Computed values

hydrogenated amorphous silicon, with 10% H (modelled as H12Si108), reaction Si-H + NH3 → Si-NH2 + H2 of one molecule with one Si-H bond, at one 1.5 Å bond picked for a low transition state, with the attacked Si bonded to H at 1.50, Si at 2.32, Si at 2.36 and Si at 2.37 Å, and the leaving H to 1 Si, before the molecule comes by r2SCAN+rVV10 (remark: a learned potential made the glass) → Bader charge on the attacked Si atom 0.71 e, QTAIM charge of the leaving H atom -0.63 e
bare α-Al2O3(1-102), ordered monolayer of the thiol C18H38S (R-SH → RS* + H*, R = octadecyl, H* on a surface anion) by r2SCAN+rVV10 on rev-vdW-DF2 geometries (remark: this kind of calculation missed its lab check) → packing density with the lower energy per molecule (2.74 vs. 4.11) 4.11 molecules/nm²
clean 2×1-reconstructed Si(001) surface, gain peak (mostly the Si-H stretch of SiH bonded to three Si) in the infrared difference spectrum (after less before, reacting groups only, field normal to the surface, 20 cm-1 line width) of the step GeH3CH3(g) → GeH2CH3* + H* (at the two atoms of one dimer (bare Si and bare Si)), lateral cell size 2.4 nm² by r2SCAN+rVV10 (remark: not checked against measurements; the product may have lower forms) → per-cell gain in infrared absorption intensity, given as that of one equally tall line 12 km/mol
protolytic elimination of CH4 from Si(CH3)3(OH) + H2O to form Si(CH3)2(OH)2 in the gas phase by transition-state theory with Eckart tunneling on PW6B95-D3(BJ)//ωB97X-D3(BJ) (remark: the same calculation in ωB97M-V missed its lab check on rates) → common logarithm of the high-pressure limiting rate coefficient in cm³ molecule⁻¹ s⁻¹ at 100 °C -39.0, common logarithm of the high-pressure limiting rate coefficient in cm³ molecule⁻¹ s⁻¹ at 200 °C -34.0, common logarithm of the high-pressure limiting rate coefficient in cm³ molecule⁻¹ s⁻¹ at 300 °C -30.6, common logarithm of the high-pressure limiting rate coefficient in cm³ molecule⁻¹ s⁻¹ at 400 °C -28.2